Simulation summary

* Hf2Ga (I4/mcm): DFT-PBEsol optical constant n at 589 nm 2.876, extinction coefficient k at 193 nm 2.531
* Ag5Pd5Sn2 (Pmmm), 1/1 superlattice: DFT-r2SCAN (remark: doubtful) optical constant n at 589 nm 1.878
* LiSePS (Pm): DFT (LDA) optical constant n at 589 nm 2.255, optical constant n at 193 nm 2.399, extinction coefficient k at 193 nm 2.103
* BaSrMgZnSi2 (Pmm2), 1/1 superlattice: DFT-r2SCAN (remark: doubtful) optical constant n at 589 nm 4.656
* AgBi (Pmma): DFT-r2SCAN (remark: doubtful) optical constant n at 589 nm 2.019
* BaAu2AlGa (P21/m), 2/2 superlattice: DFT-r2SCAN (remark: doubtful) optical constant n at 589 nm 2.378
* TaTiW2 (P4/mmm), 1/1 superlattice: DFT-r2SCAN (remark: doubtful: two programs disagree under PBEsol) optical constant n at 589 nm 2.639, extinction coefficient k at 589 nm 2.586